First-principles data

Pd2PtAg6 in C2/m by DFT-r2SCAN → total DOS at the Fermi energy calculated with SOC 0.26 per eV per atom
InSn4 in Immm by DFT-r2SCAN → total DOS at the Fermi energy calculated with SOC 0.44 per eV per atom
TiPt5Be4 in P4/mmm by DFT-r2SCAN → total DOS at the Fermi energy calculated with SOC 0.21 per eV per atom, SOC-corrected cohesive energy 5.38 eV/atom
Sc3CSb in Pm-3m by DFT-r2SCAN → total DOS at the Fermi energy calculated with SOC 0.59 per eV per atom
ordered Hf1.5Ti0.5Pd in P4mm by DFT-r2SCAN → total DOS at the Fermi energy calculated with SOC 0.59 per eV per atom
Ti2MnCoIr2Ga2 in P-4m2 by DFT-r2SCAN → total DOS at the Fermi energy calculated with SOC 0.31 per eV per atom
ordered PdSn0.5Ge0.5 in P21/c by DFT-r2SCAN → total DOS at the Fermi energy calculated with SOC 0.30 per eV per atom
Ir in P42/mnm by DFT-r2SCAN → total DOS at the Fermi energy calculated with SOC 1.18 per eV per atom, SOC-corrected cohesive energy 6.24 eV/atom; vs measured: Ir (fcc, Fm-3m): cohesive energy 160 kcal/mol (heat of sublimation)
Sc5Fe2Au in I4/mcm by DFT-r2SCAN → total DOS at the Fermi energy calculated with SOC 0.67 per eV per atom
Y4IrPd3 in Pmm2 by DFT-r2SCAN → total DOS at the Fermi energy calculated with SOC 0.68 per eV per atom
YGeTe4 in Cmc21 by r2SCAN+rVV10 → total DOS at the Fermi energy calculated with SOC 0.32 per eV per atom
W3Co3N in Fd-3m by DFT-r2SCAN → total DOS at the Fermi energy calculated with SOC 0.61 per eV per atom, SOC-corrected cohesive energy 5.97 eV/atom
BaAu2Zn in R-3m by DFT-r2SCAN → total DOS at the Fermi energy calculated with SOC 0.44 per eV per atom
VW2Ir9 in P4/mmm by DFT-r2SCAN → total DOS at the Fermi energy calculated with SOC 0.54 per eV per atom, SOC-corrected cohesive energy 6.82 eV/atom
TiTaMoCo in P4mm by DFT-r2SCAN → total DOS at the Fermi energy calculated with SOC 0.71 per eV per atom
Y6Pt2C in P21/c by DFT-r2SCAN → total DOS at the Fermi energy calculated with SOC 0.85 per eV per atom, SOC-corrected cohesive energy 5.50 eV/atom